At the r2SCAN meta-GGA level, polar Pca2₁ HfO₂ containing Mg on 3.12% of cation sites together with compensating O-site vacancies on 1.56% of O sites (uniform cation-plane-crossing switching path through Pbcm (oxygen crosses), (111) film, ε_biax = +1%, one quasirandom Hf₃₁MgO₆₃ cell) (remark: not checked against measurements) shows a ferroelectric switching barrier of 176.3 meV per formula unit, an energy of the polarization-reversed state with respect to the starting state, for a fixed dopant arrangement of -0.9 meV per formula unit and a P_s along c (ΔP/2) of 69.6 μC/cm².

According to DFT (PBEsol), polar Pca2₁ ZrO₂ containing Sc on 6.25% of cation sites together with compensating O-site vacancies on 1.56% of O sites (uniform cation-plane-crossing switching path through Pbcm (oxygen crosses), (001) film, ε_biax = +1%, one quasirandom Zr₃₀Sc₂O₆₃ cell) (remark: not checked against measurements) has a ferroelectric switching barrier of 138.6 meV per formula unit, an energy of the polarization-reversed state with respect to the starting state, for a fixed dopant arrangement of 1.6 meV per formula unit and a P_s along c (ΔP/2) of 67.2 μC/cm².

According to DFT-LDA, Zr-doped o-HfO₂ (Pca2₁) at 25% of the cation sites, with the dopants layered in successive adjacent cation planes perpendicular to a (shift-across path via Pbcm (O crosses the cation planes), homogeneous reversal, Hf₂₄Zr₈O₆₄ cell, zero stress) (remark: not checked against measurements) has a ferroelectric switching barrier of 157.1 meV per formula unit, an energy of the polarization-reversed state with respect to the starting state, for a fixed dopant arrangement of 0.0 meV per formula unit and a P_s along c (ΔP/2) of 66.9 μC/cm².

According to DFT (PBEsol), wurtzite Al₀.₇₅Sc₀.₂₅N with Be on 18.8% of the cation sites and compensating vacancies on 6.25% of the N sites (unstressed, one Al₂₇Sc₁₂Be₉N₄₅ SQS, +P to −P along the lowest unconstrained path located, 48 f.u. switched) (remark: not checked against measurements) has a ferroelectric switching barrier of 36.0 meV per formula unit.

According to r2SCAN+rVV10, polar Pca2₁ orthorhombic Hf₀.₅Zr₀.₅O₂ (uniform cation-plane-crossing switching path through Pbcm (oxygen crosses), (001) film, ε_biax = +2%, one quasirandom Hf₁₆Zr₁₆O₆₄ cell) (remark: not checked against measurements) has a ferroelectric switching barrier of 153.2 meV per formula unit and a P_s along c (ΔP/2) of 70.4 μC/cm².

At the DFT (PBEsol) level, wurtzite GaN doped with Sc (16.7% of all cation sites), with the dopants restricted to alternating c-planes (stress-free conditions, Ga₄₀Sc₈N₄₈ computational cell, concerted polarization reversal of the whole cell via the layered hexagonal geometry) (remark: not checked against measurements) shows a ferroelectric switching barrier of 324.3 meV per formula unit and an energy of the polarization-reversed state with respect to the starting state, for a fixed dopant arrangement of 0.2 meV per formula unit.

According to HSE06 on r2SCAN+rVV10 geometries, boron-doped wurtzite GaN (20.8% of cation sites) (unstressed, one Ga₃₈B₁₀N₄₈ SQS, +P to −P along the lowest unconstrained path located, 48 f.u. switched) (remark: not checked against measurements) has a ferroelectric switching barrier of 108.4 meV per formula unit.

At the HSE06 on r2SCAN+rVV10 geometries level, polar Pca2₁ ZrO₂ with cation-site fractions of 6.25% Y and 6.25% Ta (uniform cation-plane-crossing switching path through Pbcm (oxygen crosses), (001) film, ε_biax = +2%, one quasirandom Zr₂₈Y₂Ta₂O₆₄ cell) (remark: not checked against measurements) shows a ferroelectric switching barrier of 180.0 meV per formula unit.

According to r2SCAN meta-GGA, polar orthorhombic Hf₀.₅Zr₀.₅O₂ (space group 29) with a cation-site Si fraction of 6.25% (stress-free, one SQS (Hf₁₅Zr₁₅Si₂O₆₄), homogeneous switching, polar layers become spacers and spacers become polar) (remark: not checked against measurements; another path to the same state is lower) has a ferroelectric switching barrier of 27.8 meV per formula unit.

At the r2SCAN+rVV10 level, polar Pca2₁ ZrO₂ with cation-site fractions of 6.25% Al and 6.25% Ta (unstressed, one Zr₂₈Al₂Ta₂O₆₄ SQS, +P to −P along the lowest unconstrained path located, 32 f.u. switched) (remark: not checked against measurements; the saddle is unconfirmed) shows a ferroelectric switching barrier of 10.7 meV per formula unit.

According to HSE06 on r2SCAN+rVV10 geometries, polar orthorhombic (Pca21) HfO2 with Al on 12.5% of the cation sites and compensating vacancies on 3.12% of the O sites (stress-free, one quasi-random Hf28Al4O62 cell, uniform polarization reversal with oxygen crossing the cation planes, through Pbcm) (remark: not checked against measurements; a more distorted form of the stress-free polar phase is lower) has a ferroelectric switching barrier of 215.0 meV per formula unit.

According to DFT-LDA, wurtzite GaN with Lu on 16.7% of the cation sites ((0001) film at +1% biaxial strain, one quasi-random Ga40Lu8N48 cell, lowest unconstrained path found for polarization reversal in 48 formula units) (remark: not checked against measurements) has a ferroelectric switching barrier of 95.6 meV per formula unit.

At the HSE06 on r2SCAN+rVV10 geometries level, polar orthorhombic (Pca2_1) Hf₀.₅Zr₀.₅O₂, La on 6.25% of cation sites, Y on 6.25% of cation sites, compensating O vacancies on 3.12% of O sites (unstressed, one Hf₁₄Zr₁₄La₂Y₂O₆₂ SQS, +P to −P along the lowest unconstrained path located, 32 f.u. switched) (remark: not checked against measurements; the saddle is unconfirmed) shows a ferroelectric switching barrier of 70.2 meV per formula unit.

At the DFT-LDA level, ZrO₂ in the polar orthorhombic Pca2_1 structure with V replacing 12.5% of the cations and 3.12% of the cation sites left empty for charge compensation (unstressed, one Zr₂₇V₄O₆₄ SQS, +P to −P along the lowest unconstrained path located, 32 f.u. switched) (remark: not checked against measurements) shows a ferroelectric switching barrier of 26.9 meV per formula unit.

According to DFT (PBEsol), polar Pca2₁ orthorhombic ZrO₂ ((111) film, equibiaxial strain -1%, lowest known unconstrained path from this search for polarization switching in 32 f.u.) (remark: not checked against measurements) has a ferroelectric switching barrier of 33.9 meV per formula unit.

At the DFT (PBEsol) level, polar orthorhombic (Pca2_1) ZrO₂, Y on 12.5% of cation sites, Ti on 6.25% of cation sites, compensating O vacancies on 3.12% of O sites (unstressed, one Zr₂₆Y₄Ti₂O₆₂ SQS, +P to −P along the lowest unconstrained path located, 32 f.u. switched) (remark: not checked against measurements; the polar phase is strongly distorted) shows a ferroelectric switching barrier of 52.0 meV per formula unit.

At the DFT (PBEsol) level, polar orthorhombic HfO₂ (No. 29) with Y on 6.25% of cation sites, filling adjacent cation planes perpendicular to the b axis one after another, and compensating vacancies on 1.56% of O sites (Hf₃₀Y₂O₆₃ cell relaxed to zero stress, spatially uniform P reversal passing through the tetragonal configuration) (remark: not checked against measurements) shows a ferroelectric switching barrier of 58.2 meV per formula unit and an energy of the polarization-reversed state with respect to the starting state, for a fixed dopant arrangement of 6.3 meV per formula unit.

According to DFT (PBEsol), wurtzite Al₀.₆₇Sc₀.₃₃N doped with O (12.5% of anion sites), charge-compensated by cation vacancies (4.17% of cation sites) (unstressed, one Al₃₀Sc₁₆N₄₂O₆ SQS, +P to −P along the lowest unconstrained path located, 48 f.u. switched) (remark: not checked against measurements) has a ferroelectric switching barrier of 63.8 meV per formula unit.

At the DFT (PBEsol) level, wurtzite GaN with Be on 18.8% of the cation sites and compensating vacancies on 6.25% of the N sites (stress-free, single Ga₃₉Be₉N₄₅ special quasirandom structure, collective polarization reversal through the hexagonal-BN-like intermediate) (remark: not checked against measurements) shows a ferroelectric switching barrier of 386.6 meV per formula unit, an energy of the polarization-reversed state with respect to the starting state, for a fixed dopant arrangement of 25.3 meV per formula unit and a P_s along c (ΔP/2) of 125.4 μC/cm².

At the r2SCAN+rVV10 level, polar Pca2₁ HfO₂ with cation-site fractions of 6.25% Gd and 6.25% Ta (zero external stress, single Hf₂₈Gd₂Ta₂O₆₄ SQS cell, concerted ferroelectric switching via tetragonal geometry) (remark: not checked against measurements) shows a ferroelectric switching barrier of 66.8 meV per formula unit, an energy of the polarization-reversed state with respect to the starting state, for a fixed dopant arrangement of -4.0 meV per formula unit and a P_s along c (ΔP/2) of 53.4 μC/cm².

According to r2SCAN+rVV10, polar Pca2₁ ZrO₂ containing Mn on 6.25% of cation sites together with compensating O-site vacancies on 3.12% of O sites (stress-free, one SQS (Zr₃₀Mn₂O₆₂), homogeneous switching, polar layers become spacers and spacers become polar) (remark: not checked against measurements) has a ferroelectric switching barrier of 48.3 meV per formula unit, an energy of the polarization-reversed state with respect to the starting state, for a fixed dopant arrangement of 38.9 meV per formula unit and a P_s along c (ΔP/2) of 47.6 μC/cm².

At the r2SCAN meta-GGA level, polar orthorhombic (Pca2_1) HfO₂, Al on 3.12% of cation sites, Gd on 3.12% of cation sites, compensating O vacancies on 1.56% of O sites (zero external stress, single Hf₃₀AlGdO₆₃ SQS cell, concerted ferroelectric switching via tetragonal geometry) (remark: not checked against measurements; the tetragonal structure is distorted) shows a ferroelectric switching barrier of 53.0 meV per formula unit, an energy of the polarization-reversed state with respect to the starting state, for a fixed dopant arrangement of 10.6 meV per formula unit and a P_s along c (ΔP/2) of 45.8 μC/cm².

At the DFT (PBEsol) level, polar Pca2₁ orthorhombic HfO₂ ((111) film, -1% biaxial strain, homogeneous switching with exchange of the polar and spacer layers) (remark: not checked against measurements; another path to the same state is lower) shows a ferroelectric switching barrier of 84.5 meV per formula unit.

According to r2SCAN+rVV10, wurtzite AlN with Zn on 33.3% of the cation sites and Ta on 16.7% of the cation sites (stress-free, one quasi-random Al24Zn16Ta8N48 cell, lowest unconstrained path found for polarization reversal in 48 formula units) (remark: not checked against measurements) has a ferroelectric switching barrier of 44.5 meV per formula unit.